Calculated properties

Within r²SCAN+D3(BJ), monoclinic GaBrI2 in C2/m is found to have a lowest zone-center optical phonon frequency (negative if imaginary) of 23.52 cm^-1. Within GGA-PBEsol, cubic magnesium hexafluorostannate (MgSnF6) in Fm-3m (at a pressure of 8 GPa) is found to have a lowest zone-center optical phonon frequency (negative if imaginary) of -110.8 cm^-1, a direction-averaged optical dielectric constant of 1.984, a long-wavelength index of refraction (isotropic average) of 1.408 and a signed birefringence (nε − nω) of 0.000. Within r²SCAN, rhombohedral B7P2As3Sb2 in R3m ((11-20) biaxial strain, ε∥ = +3.6%, ε⊥ = 0) is found to have a lowest zone-center optical phonon frequency (negative if imaginary) of 64.05 cm^-1. Within SevenNet-0 (machine-learned potential), monoclinic Zr2CuPdAl2 in C2/m is found to have a lowest zone-center optical phonon frequency (negative if imaginary) of 69.46 cm^-1. orthorhombic Pb3ZnSeTe3 in Amm2 was studied in r²SCAN, where its lowest zone-center optical phonon frequency (negative if imaginary) equals 18.84 cm^-1. Within HISS, orthorhombic cobalt monoboride (CoB) in Pnma is found to have a lowest zone-center optical phonon frequency (negative if imaginary) of 198.8 cm^-1. tetragonal ScIrSi3 in I4mm (same cell size and shape as YIrSi3) was studied in r²SCAN, where its lowest zone-center optical phonon frequency (negative if imaginary) equals 49.53 cm^-1. trigonal AuSnSb in P3m1 (at a pressure of 3 GPa) was studied in PET-MAD-S 1.6 (machine-learned potential) (remark: doubtful: it relaxed to a cell whose proportions differ from the given one's by over 8%), where its lowest zone-center optical phonon frequency (negative if imaginary) equals 83.34 cm^-1. Within MACE-MPA-0 (machine-learned potential), TiRuO3 in R-3 (remark: doubtful: it relaxed to a cell whose proportions differ from the given one's by over 8%) is found to have a lowest zone-center optical phonon frequency (negative if imaginary) of 118.2 cm^-1. Within N12, orthorhombic CdSnPAs in I212121 ((100) biaxial strain, ε = +2%) is found to have a lowest zone-center optical phonon frequency (negative if imaginary) of 56.03 cm^-1. cubic lutetium pyrogermanate (Lu2Ge2O7) in Fd-3m (same cell size and shape as Lu2Si2O7) was studied in GGA-PBEsol, where its lowest zone-center optical phonon frequency (negative if imaginary) equals 79.46 cm^-1, its direction-averaged optical dielectric constant equals 4.367, its long-wavelength index of refraction (isotropic average) equals 2.090 and its signed birefringence (nε − nω) equals 0.000. Within PET-MAD-S 1.6 (machine-learned potential), Ra2AuInO4 in P4/mmm (+1.5% biaxial strain in the (110) plane, other dimensions held) is found to have a lowest zone-center optical phonon frequency (negative if imaginary) of 35.51 cm^-1. Within HSE06+D3(BJ), 2H-niobium disulfide (sheared by +2.25% between the [1-100] and [0001] axes) is found to have a lowest zone-center optical phonon frequency (negative if imaginary) of 43.57 cm^-1. BiTeF in P63mc (-1% biaxial strain in the (0001) plane) was studied in r²SCAN, where its lowest zone-center optical phonon frequency (negative if imaginary) equals 10.45 cm^-1, its direction-averaged optical dielectric constant equals 8.031 and its long-wavelength index of refraction (isotropic average) equals 2.834. Within GGA-PBEsol, tetragonal AuAg2Zn in P4/mmm is found to have a lowest zone-center optical phonon frequency (negative if imaginary) of 88.50 cm^-1, a ρph(300 K) in the ab plane of 5.449 micro-ohm cm, a c-axis resistivity due to electron-phonon scattering at 300 K of 5.666 micro-ohm cm, a λe-ph of 0.300 and a mean free path of electrons at 300 K of 16.93 nm. cubic lithium cesium sulfate (CsLiSO4) in F-43m (same cell size and shape as CsLiSeO4) was studied in AM05, where its lowest zone-center optical phonon frequency (negative if imaginary) equals 46.14 cm^-1, its direction-averaged optical dielectric constant equals 2.177, its long-wavelength index of refraction (isotropic average) equals 1.475 and its signed birefringence (nε − nω) equals 0.000.